isolated W adatom at the B-type step (triangular microfacet) on Rh(111) | r²SCAN+rVV10 (remark: this method missed its lab check on barriers; the adatom is metastable, as it's lower once it enters or rearranges the surface; the slab's magnetism may be an artefact) | diffusion barrier for hops on the terrace above the step 0.454 eV | step-edge diffusion barrier (hopping along the step's foot) 0.546 eV | E_hop for descent over the step (from the upper edge) 0.921 eV | E_ES (hopping), descent saddle relative to terrace saddle 0.938 eV | step-down diffusion barrier via atomic exchange, relative to the upper-edge site 0.064 eV | ESB for descent by exchange (descent transition state relative to terrace transition state) 0.081 eV